Computed values

Calculations on a Ga atom (bonded to 4 O; 3.88 Å from the defect) at an O vacancy (charge +2; the missing O was bonded to 1 In, 1 Ga and 2 Zn; nearest metals Zn at 1.7 Å, In at 2.3 Å, Ga at 2.5 Å, Zn at 3.1 Å and Zn at 3.3 Å) in amorphous In-Ga-Zn oxide (In:Ga:Zn = 1:1:2) with HSE06 on r2SCAN geometries (remark: such values missed their lab check; a learned potential made the glass; includes a lasting rearrangement of the glass) yield a C_Q (e²qQ/h) of ⁷¹Ga of -12.1 MHz.
With LAK on r2SCAN geometries, we obtain for a Ga atom (bonded to 4 O; 2.72 Å from the defect) at interstitial H (charge +1; as a hydroxyl; nearest metals Ga at 2.7 Å, In at 2.8 Å, In at 2.8 Å, In at 2.8 Å and Zn at 2.9 Å) in amorphous In-Ga-Zn-O (In:Ga:Zn = 3:1:2) (remark: such values missed their lab check; a learned potential made the glass; includes a lasting rearrangement of the glass) a C_Q (e²qQ/h) of ⁷¹Ga of -14.0 MHz.
With r2SCAN with semicore states, we obtain for a Ga atom (bonded to 4 O at 1.80 to 1.93 Å) (the lower in coupling of 2 such) in Ga-Zn-O in the amorphous phase (Ga:Zn at. ratio 2:1) (defect-free, melt-quenched sample 2) (remark: such values missed their lab check; a learned potential made the glass; the sign means little, as η is near 1) a C_Q (e²qQ/h) of ⁷¹Ga of -25.9 MHz.
Calculations on a Ga atom (with a share of the trapped electrons; neighbours O at 1.85, 1.90, 2.04 and 2.31 Å; nearest metal Ga at 2.46 Å; 1.59 Å from the defect) at an O vacancy (charge 0; the missing O was bonded to 3 Ga; nearest metals Ga at 1.5 Å, Ga at 1.6 Å, Ga at 2.2 Å, Ga at 3.5 Å and Ga at 3.9 Å) in In-Ga-O in the amorphous phase (In:Ga at. ratio 1:5) with r²SCAN (remark: such values missed their lab check; a learned potential made the glass) yield a C_Q (e²qQ/h) of ⁷¹Ga of -25.0 MHz and an electric field gradient asymmetry parameter of 0.88.
Calculations on a Ga atom (bonded to 5 O at 1.87 to 2.34 Å) in InGaZnO4 in the amorphous state (defect-free, melt-quenched sample 5) with LAK on r2SCAN geometries (remark: such values missed their lab check; a learned potential made the glass) yield a C_Q (e²qQ/h) of ⁷¹Ga of 23.6 MHz.
With LAK on r2SCAN geometries, we obtain for a Ga atom (neighbours O at 1.78, 1.79 and 1.82 Å; H at 1.71 Å; nearest metal In at 3.14 Å; 1.71 Å from the defect) at an O vacancy holding one H (charge +1; as H on metal; the missing O was bonded to 3 In and 1 Ga; nearest metals In at 2.0 Å, Ga at 2.0 Å, In at 2.7 Å, In at 3.3 Å and Ga at 3.6 Å) in amorphous In-Ga-Zn oxide (In:Ga:Zn = 2:1:1) (remark: such values missed their lab check; a learned potential made the glass) a C_Q (e²qQ/h) of ⁷¹Ga of 21.6 MHz and an electric field gradient asymmetry parameter of 0.29.
Calculations on a Ga atom (with a share of the trapped electrons; neighbours O at 1.87, 1.91 and 1.93 Å; nearest metal In at 2.68 Å; 1.56 Å from the defect) at an O vacancy holding one H (charge -1; as H on metal; the missing O was bonded to 3 In and 1 Ga; nearest metals Ga at 1.6 Å, In at 1.7 Å, In at 2.3 Å, In at 2.5 Å and Ga at 3.7 Å) in amorphous In-Ga-Zn-O (In:Ga:Zn = 3:2:1) with r²SCAN (remark: such values missed their lab check; a learned potential made the glass; it may ionize in a larger cell; metals trap two of the electrons, and in HSE06 such forms are almost never as stable as charge +1) yield a C_Q (e²qQ/h) of ⁷¹Ga of -19.9 MHz and an electric field gradient asymmetry parameter of 0.32.
Calculations on a Ga atom (bonded to 5 O at 1.92 to 2.06 Å) in Ga2O3 in the amorphous state (defect-free, melt-quenched sample 2) with HSE06 on r2SCAN geometries (remark: such values missed their lab check; a learned potential made the glass; the sign means little, as η is near 1) yield a C_Q (e²qQ/h) of ⁷¹Ga of 12.1 MHz.